Crystal; Symmetry; Functional; Result
monoclinic NaZn3(H2AsO4)(AsO4)2; C2/c; r2SCAN meta-GGA; "mean Bader atomic volume of sodium 8.6 Å3; mean Bader atomic volume of zinc 9.0 Å3; mean Bader atomic volume of hydrogen 1.2 Å3; mean Bader atomic volume of arsenic 7.5 Å3; mean Bader atomic volume of oxygen 14.2 Å3"
orthorhombic Sr5Sn2Bi2; Cmce; r²SCAN+rVV10; "largest local spin moment inside an integration sphere 0.15 μB; stabilization energy of the best altermagnetic state over the best competing magnetic state -8.0 meV per magnetic atom"